We ran rev-vdW-DF2 on adsorbed MoF5 on Mo(110) with preadsorbed F at 10.7 atoms/nm² (simulation cell of 1.12 nm² in the surface plane) (remark: the layer rearranges into a higher form than its reference, and a lower one may exist; an adsorbed state may be short-lived; it may split as it lands; the layer has a lower arrangement that the search missed) and found that its shortest bond from adsorbate Mo to surface Mo is 2.63 Å, its shortest bond from adsorbate F to surface Mo is 2.12 Å and its longest Mo-F bond length within the adsorbate is 2.03 Å.